Compound  Symmetry  System  Functional  Mean outward displacement of first-shell atoms from the defect site [Å]  Largest displacement of a host atom [Å]
filled skutterudite LaFe4P12  -  neutral vacant phosphorus site (Va(P)), supercell size: 34 atoms  PBE  0.142  0.256
GeSi2O6  C2, monoclinic  neutral vacant oxygen site (Va(O)) (site 1 of 3), supercell size: 36 atoms  PBEsol  -0.314  0.505
ScInO3  R32  neutral Sc vacancy, 40-atom cell  PBEsol  0.204  0.275
Cd2SSe  P3m1, trigonal  neutral vacant cadmium site (Va(Cd)) (next to 4 S), supercell size: 32 atoms  PBEsol  -0.069  0.146
InGaAsSb  R3m  neutral Sb-on-As antisite, 28-atom cell  PBEsol  0.137  0.145
Al5P3As2  Cm, monoclinic  neutral vacant aluminum site (Va(Al)) (site 2 of 5), supercell size: 30 atoms  PBEsol  -0.265  0.311
GaAlP2  R3m  neutral P vacancy (next to 3 Ga and 1 P), 28-atom cell  PBEsol  -0.128  0.491
Li3Ag3Sn2  Pmm2  neutral Sn vacancy (site 1 of 2), under -1% of biaxial strain in the (001) plane (on the ordered crystal's own axes), 32-atom cell  PBEsol  -0.024  0.161